GaCuI4 [Pc] | HSE06 hybrid DFT | calculated band gap: 2.85 eV
RhTeI [P6_3mc] | HSE06 hybrid DFT | calculated band gap: 0.93 eV
BaTaS3 [P63/mmc] | HSE06 hybrid DFT | calculated band gap: 0.00 eV
CsAs3O4Cl2 [P1] | r2SCANh | calculated band gap: 4.67 eV